Calculated properties

One Xe atom in a-SiO₂ (at one cell's bottleneck, in a ring of 7 Si and 7 O atoms, centred 2.19 Å from the nearest atom of the undisturbed glass, closest contact Xe to O 2.71 Å) was studied in r2SCAN+rVV10 (remark: a learned potential made the glass), where its length of the hop over the barrier equals 4.2 Å, its largest net move of an atom of the glass in the hop over the barrier equals 0.3 Å, its barrier of that single hop from its shallower side (at coarser settings) equals 1.51 eV and its barrier of that single hop from its deeper side (at coarser settings) equals 2.67 eV. One CO2 molecule in porous low-k organosilicate glass (SiCOH) with two methyl groups per three Si atoms (simulated as Si₂₇C₁₈O₄₅H₅₄) (at one cell's bottleneck, centred 2.64 Å from the nearest atom of the undisturbed glass, closest contact C to H 2.75 Å) was studied in r2SCAN+rVV10 (remark: the glass is a bond-switching model; one of the path's saddles is unconfirmed, so the barrier may be too low; a lower path may be missing), where its length of the hop over the barrier equals 2.8 Å, its largest net move of an atom of the glass in the hop over the barrier equals 0.3 Å, its barrier of that single hop from its shallower side (at coarser settings) equals 0.04 eV and its barrier of that single hop from its deeper side (at coarser settings) equals 0.08 eV. Within r2SCAN+rVV10, one Ar atom in a-Si₃N₄ (at one cell's bottleneck, in a ring of 7 Si and 7 N atoms, centred 1.15 Å from the nearest atom of the undisturbed glass, closest contact Ar to N 2.51 Å) (remark: a learned potential made the glass; bonds of the glass change; a lower path may be missing) is found to have a length of the hop over the barrier of 4.4 Å, a largest net move of an atom of the glass in the hop over the barrier of 0.5 Å, a barrier of that single hop from its shallower side (at coarser settings) of 0.44 eV and a barrier of that single hop from its deeper side (at coarser settings) of 2.23 eV. One HCl molecule in fluorosilicate glass (SiOF) with 7% F (modelled as Si36F8O68) (at one cell's bottleneck, centred 2.53 Å from the nearest atom of the undisturbed glass, closest contact H to F 1.75 Å) was studied in r2SCAN+rVV10 (remark: the glass is a bond-switching model), where its length of the hop over the barrier equals 4.0 Å, its largest net move of an atom of the glass in the hop over the barrier equals 0.6 Å, its barrier of that single hop from its shallower side (at coarser settings) equals 0.18 eV and its barrier of that single hop from its deeper side (at coarser settings) equals 0.39 eV. One Kr atom in a-HfSiO₄ (at one cell's bottleneck, in a ring of 1 Hf, 5 Si and 6 O atoms, centred 1.86 Å from the nearest atom of the undisturbed glass, closest contact Kr to O 2.58 Å) was studied in r2SCAN+rVV10 (remark: a learned potential made the glass), where its length of the hop over the barrier equals 3.9 Å, its largest net move of an atom of the glass in the hop over the barrier equals 0.6 Å, its barrier of that single hop from its shallower side (at coarser settings) equals 1.67 eV and its barrier of that single hop from its deeper side (at coarser settings) equals 2.58 eV. Within r2SCAN+rVV10, one NH3 molecule in a-Si₄O₅N₂ (at one cell's bottleneck, in a ring of 7 Si, 3 N and 4 O atoms, centred 2.03 Å from the nearest atom of the undisturbed glass, closest contact H to O 1.94 Å) (remark: a learned potential made the glass; a lower path may be missing) is found to have a length of the hop over the barrier of 1.3 Å, a largest net move of an atom of the glass in the hop over the barrier of 0.8 Å, a barrier of that single hop from its shallower side (at coarser settings) of 0.61 eV and a barrier of that single hop from its deeper side (at coarser settings) of 1.15 eV. Within r2SCAN+rVV10, one H2O molecule in carbon-doped oxide (SiCOH) with one CH3 per Si (amorphous Si₂₂C₂₂O₃₃H₆₆ model) (at one cell's bottleneck, centred 1.41 Å from the nearest atom of the undisturbed glass, closest contact H to O 2.10 Å) (remark: the glass is a bond-switching model) is found to have a length of the hop over the barrier of 4.3 Å, a largest net move of an atom of the glass in the hop over the barrier of 1.8 Å, a barrier of that single hop from its shallower side (at coarser settings) of 0.03 eV and a barrier of that single hop from its deeper side (at coarser settings) of 0.42 eV. Within r2SCAN+rVV10, one Ar atom in a-C:H with 36 at.% H (modeled as C₉₆H₅₄) (at one cell's bottleneck, in a ring of 21 C atoms, centred 1.32 Å from the nearest atom of the undisturbed glass, closest contact Ar to H 2.17 Å) (remark: the glass is a bond-switching model) is found to have a length of the hop over the barrier of 5.5 Å, a largest net move of an atom of the glass in the hop over the barrier of 0.5 Å, a barrier of that single hop from its shallower side (at coarser settings) of 1.40 eV and a barrier of that single hop from its deeper side (at coarser settings) of 2.07 eV. Within r2SCAN+rVV10, one Ne atom in a-SiOCN containing 11 at.% H (Si₄₀O₄₀N₁₈C₁₀H₁₄ cell) (at one cell's bottleneck, in a ring of 7 Si, 2 N and 5 O atoms, centred 1.73 Å from the nearest atom of the undisturbed glass, closest contact Ne to O 2.31 Å) (remark: the glass is a bond-switching model) is found to have a length of the hop over the barrier of 5.8 Å, a largest net move of an atom of the glass in the hop over the barrier of 0.0 Å, a barrier of that single hop from its shallower side (at coarser settings) of 1.15 eV and a barrier of that single hop from its deeper side (at coarser settings) of 1.15 eV. One Ar atom in a-TiO₂ (at one cell's bottleneck, in a ring of 5 Ti and 5 O atoms, centred 1.46 Å from the nearest atom of the undisturbed glass, closest contact Ar to O 2.40 Å) was studied in r2SCAN+rVV10 (remark: a learned potential made the glass; bonds of the glass change; a lower path may be missing), where its length of the hop over the barrier equals 3.8 Å, its largest net move of an atom of the glass in the hop over the barrier equals 2.0 Å, its barrier of that single hop from its shallower side (at coarser settings) equals 1.80 eV and its barrier of that single hop from its deeper side (at coarser settings) equals 2.62 eV. One He atom in amorphous GeS2 (at one cell's bottleneck, centred 2.25 Å from the nearest atom of the undisturbed glass, closest contact He to S 2.66 Å) was studied in r2SCAN+rVV10 (remark: a learned potential made the glass), where its length of the hop over the barrier equals 5.3 Å, its largest net move of an atom of the glass in the hop over the barrier equals 0.3 Å, its barrier of that single hop from its shallower side (at coarser settings) equals 0.10 eV and its barrier of that single hop from its deeper side (at coarser settings) equals 0.36 eV. Within r2SCAN+rVV10, one Ar atom in Si₄₀O₇₀ model of amorphous SiOₓ with x = 1.75 (at one cell's bottleneck, in a ring of 8 Si and 7 O atoms, centred 2.54 Å from the nearest atom of the undisturbed glass, closest contact Ar to O 2.77 Å) (remark: the glass is a bond-switching model) is found to have a length of the hop over the barrier of 5.1 Å, a largest net move of an atom of the glass in the hop over the barrier of 0.1 Å, a barrier of that single hop from its shallower side (at coarser settings) of 0.61 eV and a barrier of that single hop from its deeper side (at coarser settings) of 0.75 eV. Within r2SCAN+rVV10, one Ne atom in organosilicate glass (SiCOH) with CH3/Si = 1/3 (Si₃₀C₁₀O₅₅H₃₀ model) (at one cell's bottleneck, centred 2.1 Å from the nearest atom of the undisturbed glass, closest contact Ne to H 2.25 Å) (remark: the glass is a bond-switching model) is found to have a length of the hop over the barrier of 6.6 Å, a largest net move of an atom of the glass in the hop over the barrier of 0.1 Å, a barrier of that single hop from its shallower side (at coarser settings) of 0.24 eV and a barrier of that single hop from its deeper side (at coarser settings) of 0.25 eV. One Xe atom in BPSG oxide with atomic ratios B/Si = 3/14 and P/Si = 2/14 (simulation cell Si₂₈B₆P₄O₇₅) (at one cell's bottleneck, in a ring of 7 Si, 1 B and 8 O atoms, centred 1.62 Å from the nearest atom of the undisturbed glass, closest contact Xe to B 2.68 Å) was studied in r2SCAN+rVV10 (remark: the glass is a bond-switching model), where its length of the hop over the barrier equals 4.4 Å, its largest net move of an atom of the glass in the hop over the barrier equals 1.6 Å, its barrier of that single hop from its shallower side (at coarser settings) equals 0.11 eV and its barrier of that single hop from its deeper side (at coarser settings) equals 2.29 eV. One CO molecule in hydrogenated amorphous SiC with 42 atomic percent hydrogen (simulated as Si₄₀C₄₄H₆₀) (at one cell's bottleneck, centred 1.23 Å from the nearest atom of the undisturbed glass, closest contact C to H 1.87 Å) was studied in r2SCAN+rVV10 (remark: the glass is a bond-switching model; for the intact gas, which may also react with the glass), where its length of the hop over the barrier equals 4.2 Å, its largest net move of an atom of the glass in the hop over the barrier equals 1.1 Å, its barrier of that single hop from its shallower side (at coarser settings) equals 0.02 eV and its barrier of that single hop from its deeper side (at coarser settings) equals 0.95 eV. One He atom in organosilicate glass (SiCOH) with CH2 as a quarter of its bridges (modelled as Si32C16O48H32) (at one cell's bottleneck, in a ring of 8 Si, 2 C and 6 O atoms, centred 1.22 Å from the nearest atom of the undisturbed glass, closest contact He to H 2.13 Å) was studied in r2SCAN+rVV10 (remark: the glass is a bond-switching model), where its length of the hop over the barrier equals 7.6 Å, its largest net move of an atom of the glass in the hop over the barrier equals 0.0 Å, its barrier of that single hop from its shallower side (at coarser settings) equals 0.23 eV and its barrier of that single hop from its deeper side (at coarser settings) equals 0.24 eV. Within r2SCAN+rVV10, one Kr atom in amorphous Al2O3 (at one cell's bottleneck, in a ring of 5 Al and 5 O atoms, centred 1.22 Å from the nearest atom of the undisturbed glass, closest contact Kr to O 2.44 Å) (remark: a learned potential made the glass; bonds of the glass change) is found to have a length of the hop over the barrier of 3.5 Å, a largest net move of an atom of the glass in the hop over the barrier of 0.6 Å, a barrier of that single hop from its shallower side (at coarser settings) of 0.91 eV and a barrier of that single hop from its deeper side (at coarser settings) of 1.79 eV. Within r2SCAN+rVV10, one Ar atom in amorphous Si₃₆O₇₅H₆ cell representing SiO₂ with one OH per six silicon atoms (at one cell's bottleneck, in a ring of 7 Si and 7 O atoms, centred 2.17 Å from the nearest atom of the undisturbed glass, closest contact Ar to O 2.69 Å) (remark: the glass is a bond-switching model) is found to have a length of the hop over the barrier of 4.4 Å, a largest net move of an atom of the glass in the hop over the barrier of 0.5 Å, a barrier of that single hop from its shallower side (at coarser settings) of 0.28 eV and a barrier of that single hop from its deeper side (at coarser settings) of 1.13 eV. One CO molecule in amorphous silicon oxycarbide with 9% C and no H (modelled as Si42C10O64) (at one cell's bottleneck, in a ring of 6 Si, 1 C and 5 O atoms, centred 1.78 Å from the nearest atom of the undisturbed glass, closest contact C to O 2.30 Å) was studied in r2SCAN+rVV10 (remark: the glass is a bond-switching model; for the intact gas, which may also react with the glass), where its length of the hop over the barrier equals 7.5 Å, its largest net move of an atom of the glass in the hop over the barrier equals 0.1 Å, its barrier of that single hop from its shallower side (at coarser settings) equals 2.70 eV and its barrier of that single hop from its deeper side (at coarser settings) equals 2.82 eV. One H2 molecule in hydrogenated amorphous silicon carbon nitride (SiCN:H) with 21 at.% H (model composition Si₄₆N₃₂C₂₆H₂₈) (at one cell's bottleneck, in a ring of 8 Si, 4 C and 4 N atoms, centred 1.62 Å from the nearest atom of the undisturbed glass, closest contact H to H 1.57 Å) was studied in r2SCAN+rVV10 (remark: the glass is a bond-switching model; for the intact gas, which may also react with the glass), where its length of the hop over the barrier equals 6.0 Å, its largest net move of an atom of the glass in the hop over the barrier equals 0.1 Å, its barrier of that single hop from its shallower side (at coarser settings) equals 0.26 eV and its barrier of that single hop from its deeper side (at coarser settings) equals 0.74 eV. Within r2SCAN+rVV10, one H2 molecule in a-InGaZnO₄ (at one cell's bottleneck, in a ring of 3 Ga, 1 In and 4 O atoms, centred 1.88 Å from the nearest atom of the undisturbed glass, closest contact H to O 1.95 Å) (remark: a learned potential made the glass; for the intact gas, which may also react with the glass) is found to have a length of the hop over the barrier of 4.4 Å, a largest net move of an atom of the glass in the hop over the barrier of 0.3 Å, a barrier of that single hop from its shallower side (at coarser settings) of 0.79 eV and a barrier of that single hop from its deeper side (at coarser settings) of 1.75 eV. One H2 molecule in amorphous TiSi2O6 (at one cell's bottleneck, in a ring of 3 Ti, 4 Si and 7 O atoms, centred 2.05 Å from the nearest atom of the undisturbed glass, closest contact H to O 2.15 Å) was studied in r2SCAN+rVV10 (remark: a learned potential made the glass), where its length of the hop over the barrier equals 5.0 Å, its largest net move of an atom of the glass in the hop over the barrier equals 0.1 Å, its barrier of that single hop from its shallower side (at coarser settings) equals 0.47 eV and its barrier of that single hop from its deeper side (at coarser settings) equals 0.48 eV. Within r2SCAN+rVV10, one Ar atom in a-Al₂SiO₅ (at one cell's bottleneck, in a ring of 4 Al, 2 Si and 6 O atoms, centred 1.58 Å from the nearest atom of the undisturbed glass, closest contact Ar to O 2.51 Å) (remark: a learned potential made the glass; bonds of the glass change) is found to have a length of the hop over the barrier of 4.7 Å, a largest net move of an atom of the glass in the hop over the barrier of 0.4 Å, a barrier of that single hop from its shallower side (at coarser settings) of 1.79 eV and a barrier of that single hop from its deeper side (at coarser settings) of 3.12 eV. Within r2SCAN+rVV10, one Ne atom in hydrogenated amorphous silicon carbon nitride (SiCN:H) with 39 at.% H (model composition Si₃₆N₂₂C₂₈H₅₄) (at one cell's bottleneck, centred 2 Å from the nearest atom of the undisturbed glass, closest contact Ne to H 2.13 Å) (remark: the glass is a bond-switching model) is found to have a length of the hop over the barrier of 5.4 Å, a largest net move of an atom of the glass in the hop over the barrier of 0.2 Å, a barrier of that single hop from its shallower side (at coarser settings) of 0.18 eV and a barrier of that single hop from its deeper side (at coarser settings) of 0.19 eV. One N2 molecule in amorphous hydrogenated silicon nitride (SiN:H) with 20 atomic percent hydrogen (simulation cell Si₄₄N₆₂H₂₆) (at one cell's bottleneck, in a ring of 8 Si and 8 N atoms, centred 1.37 Å from the nearest atom of the undisturbed glass, closest contact N to H 2.02 Å) was studied in r2SCAN+rVV10 (remark: the glass is a bond-switching model; for the intact gas, which may also react with the glass), where its length of the hop over the barrier equals 4.7 Å, its largest net move of an atom of the glass in the hop over the barrier equals 0.5 Å, its barrier of that single hop from its shallower side (at coarser settings) equals 1.10 eV and its barrier of that single hop from its deeper side (at coarser settings) equals 2.01 eV. One H2O molecule in amorphous Ta2O5 (at one cell's bottleneck, in a ring of 5 Ta and 5 O atoms, centred 1.7 Å from the nearest atom of the undisturbed glass, closest contact H to O 1.77 Å) was studied in r2SCAN+rVV10 (remark: a learned potential made the glass; for the intact gas, which may also react with the glass; a lower path may be missing), where its length of the hop over the barrier equals 3.8 Å, its largest net move of an atom of the glass in the hop over the barrier equals 0.6 Å, its barrier of that single hop from its shallower side (at coarser settings) equals 0.42 eV and its barrier of that single hop from its deeper side (at coarser settings) equals 1.75 eV. Within r2SCAN+rVV10, one Ne atom in a-AlN (at one cell's bottleneck, in a ring of 4 Al and 4 N atoms, centred 1.68 Å from the nearest atom of the undisturbed glass, closest contact Ne to Al 2.04 Å) (remark: a learned potential made the glass; bonds of the glass change) is found to have a length of the hop over the barrier of 3.5 Å, a largest net move of an atom of the glass in the hop over the barrier of 0.5 Å, a barrier of that single hop from its shallower side (at coarser settings) of 1.08 eV and a barrier of that single hop from its deeper side (at coarser settings) of 2.07 eV. Within r2SCAN+rVV10, one CO2 molecule in hydrogenated amorphous silicon, with 10% H (modelled as H12Si108) (at one cell's bottleneck, in a ring of 16 Si atoms, centred 1.52 Å from the nearest atom of the undisturbed glass, closest contact C to H 1.97 Å) (remark: a learned potential made the glass; for the intact gas, which may also react with the glass) is found to have a length of the hop over the barrier of 2.4 Å, a largest net move of an atom of the glass in the hop over the barrier of 0.7 Å, a barrier of that single hop from its shallower side (at coarser settings) of 0.31 eV and a barrier of that single hop from its deeper side (at coarser settings) of 0.95 eV.